Computed values

rutile-type TiO₂ ((111)-oriented film under -0.5% epitaxial strain, C2/m symmetry, axes of the ideal rutile cell, a ≤ b) was studied in LDA (remark: the same calculation in PBEsol on the r2SCAN+rVV10 structure missed its lab check), where its a-axis high-frequency permittivity ε∞ equals 7.47, its electronic dielectric constant ε∞ along b equals 7.47 and its cc component of the high-frequency dielectric tensor ε∞ equals 8.84. Within LDA, perovskite SrTiO3 with 1 Mg for Ti and 2 Ta for Ti in 8 formula units (lowest arrangement found, stress-free, space group P4, pseudocubic axes a ≤ b ≤ c) (remark: the same calculation in PBEsol on the r2SCAN+rVV10 structure missed its lab check) is found to have an a-axis high-frequency permittivity ε∞ of 5.60, an electronic dielectric constant ε∞ along b of 5.60 and a cc component of the high-frequency dielectric tensor ε∞ of 5.50. a rutile cell of 8 TiO₂ formula units with 2 Ti replaced with Sc and 2 H inserted interstitially (lowest in energy of the arrangements tried, relaxed to σij = 0, P1 space group, indexed on the ideal rutile cell with a ≤ b) was studied in PBEsol (remark: the same calculation in PBEsol on the r2SCAN+rVV10 structure missed its lab check), where its a-axis high-frequency permittivity ε∞ equals 5.84, its electronic dielectric constant ε∞ along b equals 5.85 and its cc component of the high-frequency dielectric tensor ε∞ equals 6.60. Within PBEsol on r²SCAN+rVV10 geometries, a rutile cell of 8 TiO₂ formula units with 1 Ti replaced with La and 1 H inserted interstitially (lowest in energy of the arrangements tried, relaxed to σij = 0, P1 space group, indexed on the ideal rutile cell with a ≤ b) (remark: this method missed its lab check; the rutile cell is partly reconstructed) is found to have an a-axis high-frequency permittivity ε∞ of 5.51, an electronic dielectric constant ε∞ along b of 5.65 and a cc component of the high-frequency dielectric tensor ε∞ of 6.50. Within LDA, rutile-type TiO₂ ((100) film strained 50% of the way to the lattice of RhO2, space group Pnnm, the ideal rutile cell's axes) (remark: the same calculation in PBEsol on the r2SCAN+rVV10 structure missed its lab check) is found to have an a-axis high-frequency permittivity ε∞ of 7.70, an electronic dielectric constant ε∞ along b of 7.62 and a cc component of the high-frequency dielectric tensor ε∞ of 8.91. Within PBEsol on r²SCAN+rVV10 geometries, rutile TiO2 with 1 Be for Ti and 2 Ta for Ti in 8 formula units (lowest arrangement found, stress-free, space group Cm, the ideal rutile cell's axes a ≤ b) (remark: this method missed its lab check; the rutile cell is partly reconstructed) is found to have an a-axis high-frequency permittivity ε∞ of 5.98, an electronic dielectric constant ε∞ along b of 6.23 and a cc component of the high-frequency dielectric tensor ε∞ of 6.79. perovskite SrHfO3 with 1 Mg for Hf and 2 Nb for Hf in 8 formula units (lowest arrangement found, stress-free, space group P-1, pseudocubic axes a ≤ b ≤ c) was studied in PBEsol (remark: the same calculation in PBEsol on the r2SCAN+rVV10 structure missed its lab check), where its a-axis high-frequency permittivity ε∞ equals 4.61, its electronic dielectric constant ε∞ along b equals 4.57 and its cc component of the high-frequency dielectric tensor ε∞ equals 4.59. the perovskite phase of SrHfO₃ ((001)-oriented film under -3% biaxial strain, space group I4/mcm, pseudocubic setting with a ≤ b) was studied in PBEsol (remark: the same calculation in PBEsol on the r2SCAN+rVV10 structure missed its lab check; its symmetry isn't settled), where its a-axis high-frequency permittivity ε∞ equals 4.43, its electronic dielectric constant ε∞ along b equals 4.43 and its cc component of the high-frequency dielectric tensor ε∞ equals 4.57. Within PBEsol, Sr₃Ti₂O₇ in the Ruddlesden-Popper structure ((001) film at +1% biaxial strain, space group Fmm2, the ideal Ruddlesden-Popper cell's axes a ≤ b) (remark: the same calculation in PBEsol on the r2SCAN+rVV10 structure missed its lab check; its symmetry isn't settled) is found to have an a-axis high-frequency permittivity ε∞ of 5.48, an electronic dielectric constant ε∞ along b of 5.48 and a cc component of the high-frequency dielectric tensor ε∞ of 5.28. a TiO₂/HfO₂ superlattice (rutile phase, (110) stacking) (2/1 cation-plane stacking, stress-free, P1̄ symmetry, parent rutile axes (a ≤ b)) was studied in PBEsol on r²SCAN+rVV10 geometries (remark: this method missed its lab check; the rutile cell can't hold a distortion that may lower it), where its a-axis high-frequency permittivity ε∞ equals 5.83, its electronic dielectric constant ε∞ along b equals 5.78 and its cc component of the high-frequency dielectric tensor ε∞ equals 6.96. Al-doped anatase TiO₂ with 2 Al substituting for Ti and 1 oxygen vacancy per 8 formula units (lowest arrangement found, (001) film at +2% biaxial strain, space group P-1, the ideal anatase cell's axes a ≤ b) was studied in PBEsol on r²SCAN+rVV10 geometries (remark: this method missed its lab check), where its a-axis high-frequency permittivity ε∞ equals 5.40, its electronic dielectric constant ε∞ along b equals 5.38 and its cc component of the high-frequency dielectric tensor ε∞ equals 5.44. Within LDA, rutile TiO2 with 2 Te for Ti in 8 formula units (one quasi-random cell, stress-free, space group Cm, the ideal rutile cell's axes a ≤ b) (remark: the same calculation in PBEsol on the r2SCAN+rVV10 structure missed its lab check) is found to have an a-axis high-frequency permittivity ε∞ of 7.84, an electronic dielectric constant ε∞ along b of 7.84 and a cc component of the high-frequency dielectric tensor ε∞ of 10.27. Within PBEsol, a rutile cell of 8 TiO₂ formula units with 2 Ti replaced with Al and 1 O atom removed (coherent epitaxial (101) film on RuO₂, most stable of the arrangements tested, P1 structure, in the ideal rutile frame) (remark: the same calculation in PBEsol on the r2SCAN+rVV10 structure missed its lab check) is found to have an a-axis high-frequency permittivity ε∞ of 5.62, an electronic dielectric constant ε∞ along b of 5.51 and a cc component of the high-frequency dielectric tensor ε∞ of 6.49. perovskite CaTiO3 with 2 N for O and 1 O vacancy in 8 formula units (lowest arrangement found, stress-free, space group P1, pseudocubic axes a ≤ b ≤ c) was studied in PBEsol on r²SCAN+rVV10 geometries (remark: this method missed its lab check), where its a-axis high-frequency permittivity ε∞ equals 6.17, its electronic dielectric constant ε∞ along b equals 6.42 and its cc component of the high-frequency dielectric tensor ε∞ equals 6.19. a TiO₂/HfO₂ superlattice (rutile phase, (100) stacking) (m = 5 and n = 1 cation layers, stress σ = 0, SG P2/m, parent rutile basis) was studied in LDA (remark: the same calculation in PBEsol on the r2SCAN+rVV10 structure missed its lab check; the rutile cell can't hold a distortion that may lower it), where its a-axis high-frequency permittivity ε∞ equals 6.95, its electronic dielectric constant ε∞ along b equals 7.03 and its cc component of the high-frequency dielectric tensor ε∞ equals 8.17. Within PBEsol, the perovskite phase of CaZrO₃ ((001)-oriented film under +1% biaxial strain, space group P21/m, pseudocubic setting with a ≤ b) (remark: the same calculation in PBEsol on the r2SCAN+rVV10 structure missed its lab check) is found to have an a-axis high-frequency permittivity ε∞ of 4.71, an electronic dielectric constant ε∞ along b of 4.64 and a cc component of the high-frequency dielectric tensor ε∞ of 4.70. Within PBEsol on r²SCAN+rVV10 geometries, the perovskite phase of NdAlO₃ (unstressed R3̄c structure, pseudo-cubic axes ordered a ≤ b ≤ c) (remark: this method missed its lab check; functionals give different space groups) is found to have an a-axis high-frequency permittivity ε∞ of 4.62, an electronic dielectric constant ε∞ along b of 4.62 and a cc component of the high-frequency dielectric tensor ε∞ of 4.62. Within PBEsol, (Bi, F) co-doped rutile TiO₂ with 1 Bi replacing Ti and 1 F replacing O in 8 formula units (lowest-energy configuration found, relaxed to zero stress, space group Cm, parent rutile axes with a ≤ b) (remark: the same calculation in PBEsol on the r2SCAN+rVV10 structure missed its lab check) is found to have an a-axis high-frequency permittivity ε∞ of 6.03, an electronic dielectric constant ε∞ along b of 6.03 and a cc component of the high-frequency dielectric tensor ε∞ of 7.29. anatase TiO2 with 2 Sc for Ti and 2 Ta for Ti in 8 formula units (lowest arrangement found, stress-free, space group P-1, the ideal anatase cell's axes a ≤ b) was studied in PBEsol (remark: the same calculation in PBEsol on the r2SCAN+rVV10 structure missed its lab check), where its a-axis high-frequency permittivity ε∞ equals 5.59, its electronic dielectric constant ε∞ along b equals 5.69 and its cc component of the high-frequency dielectric tensor ε∞ equals 5.22. perovskite SrTiO₃ with 1 In substituting for Ti and 1 H interstitial per 8 formula units (most favorable arrangement found, cell and ions relaxed, space group P1, referred to pseudo-cubic axes a ≤ b ≤ c) was studied in LDA (remark: the same calculation in PBEsol on the r2SCAN+rVV10 structure missed its lab check), where its a-axis high-frequency permittivity ε∞ equals 5.78, its electronic dielectric constant ε∞ along b equals 5.51 and its cc component of the high-frequency dielectric tensor ε∞ equals 5.58. Within PBEsol on r²SCAN+rVV10 geometries, rutile TiO2 with 1 Si for Ti in 8 formula units ((001) film at -2% biaxial strain, space group C2/m, the ideal rutile cell's axes a ≤ b) (remark: this method missed its lab check) is found to have an a-axis high-frequency permittivity ε∞ of 6.97, an electronic dielectric constant ε∞ along b of 6.97 and a cc component of the high-frequency dielectric tensor ε∞ of 8.01. Within PBEsol, a (110) superlattice of rutile TiO2 and SnO2 (2 and 1 cation planes in turn, stress-free, space group P2/m, the ideal rutile cell's axes a ≤ b) (remark: the same calculation in PBEsol on the r2SCAN+rVV10 structure missed its lab check; the rutile cell can't hold a distortion that may lower it) is found to have an a-axis high-frequency permittivity ε∞ of 5.60, an electronic dielectric constant ε∞ along b of 5.52 and a cc component of the high-frequency dielectric tensor ε∞ of 6.91. a rutile cell of 12 TiO₂ formula units with 1 Ti replaced with Mg and 1 O atom removed (lowest-energy configuration found, zero stress, space group Pm, axes of the ideal rutile cell with a ≤ b) was studied in PBEsol (remark: the same calculation in PBEsol on the r2SCAN+rVV10 structure missed its lab check), where its a-axis high-frequency permittivity ε∞ equals 6.40, its electronic dielectric constant ε∞ along b equals 6.40 and its cc component of the high-frequency dielectric tensor ε∞ equals 7.46. rutile-phase TiO₂ with 1 substitutional Te on the Ti sublattice per 8-formula-unit supercell (stress-free, space group Cm, the ideal rutile cell's axes a ≤ b) was studied in PBEsol (remark: the same calculation in PBEsol on the r2SCAN+rVV10 structure missed its lab check; the gap is narrow, which makes responses unsure), where its a-axis high-frequency permittivity ε∞ equals 7.83, its electronic dielectric constant ε∞ along b equals 7.83 and its cc component of the high-frequency dielectric tensor ε∞ equals 10.06.